{"formula": "SmMgGa", "sg": "P-62m, hexagonal", "case": "conduction electrons", "xc": "HSE06", "highest power factor over relaxation time (300 K) [×10¹⁰ W/(m K² s)]": 3.5, "highest power factor over relaxation time (600 K) [×10¹⁰ W/(m K² s)]": 11, "highest power factor over relaxation time (900 K) [×10¹⁰ W/(m K² s)]": 20}
{"formula": "zincblende HgS", "case": "p-type carriers", "xc": "r2SCAN+SOC", "remark": "The undoped crystal's own electrons and holes change the coefficient by 10 μV/K or more up to 10¹⁹ per cm³ at 300 K, up to 10²⁰ at 600 K and up to 10²⁰ at 900 K, and the second set's often at heavier doping and lower temperature too. Those values, of which some even have their sign reversed, hang on the gap, and on giving electrons and holes the same relaxation time. r2SCAN usually makes a gap too narrow. HSE06 gives these bands a gap of 0.37 eV", "highest power factor over relaxation time (300 K) [×10¹⁰ W/(m K² s)]": 12, "highest power factor over relaxation time (600 K) [×10¹⁰ W/(m K² s)]": 34, "highest power factor over relaxation time (900 K) [×10¹⁰ W/(m K² s)]": 63}
{"formula": "Ag2AuPS4", "sg": "Fmm2, orthorhombic", "case": "conduction electrons", "xc": "r2SCAN+SOC", "Seebeck coefficient at 300 K (doping 1e+18 per cm³) [μV/K]": -344, "Seebeck coefficient at 300 K (doping 1e+19 per cm³) [μV/K]": -160, "Seebeck coefficient at 300 K (doping 1e+20 per cm³) [μV/K]": -58, "Seebeck coefficient at 300 K (doping 1e+21 per cm³) [μV/K]": -39}
{"formula": "CaSnO3", "sg": "Cmcm", "case": "at 300 K", "xc": "r²SCAN", "frequency below which heat is carried (50%) [cm-1]": 101, "frequency below which heat is carried (90%) [cm-1]": 262}
{"formula": "Mg6HfO8", "sg": "Fm-3m, cubic", "xc": "r²SCAN", "nearest neighbours (Hf–O) [Å]": 2.05, "nearest neighbours (Mg–O) [Å]": 2.14}
{"formula": "CsCl-type TiOs", "xc": "r2SCAN+SOC", "remark": "The undoped crystal's own electrons and holes change the coefficient by 10 μV/K or more up to 10²¹ per cm³ at 300 K, up to 10²¹ at 600 K and up to 10²¹ at 900 K, and the second set's often at heavier doping and lower temperature too. Those values hang on the overlap, and on giving electrons and holes the same relaxation time. HSE06 gives these bands no gap", "undoped carriers of each sign (300 K) [per cm³]": 2.2e+21, "undoped carriers of each sign (600 K) [per cm³]": 2.2e+21, "undoped carriers of each sign (900 K) [per cm³]": 2.3e+21}
{"formula": "Pb2TeO5", "sg": "C2/c, monoclinic", "case": "at a temperature of 300 K", "xc": "r²SCAN", "lattice thermal conductivity within one 100 nm grain (a) [W/(m K)]": 1.1, "lattice thermal conductivity within one 100 nm grain (b) [W/(m K)]": 1.1, "lattice thermal conductivity within one 100 nm grain (c) [W/(m K)]": 1.7}
{"formula": "SnP3", "sg": "R-3m, rhombohedral", "xc": "r²SCAN", "mean phonon frequency (Sn) [cm-1]": 107, "mean phonon frequency (P) [cm-1]": 269}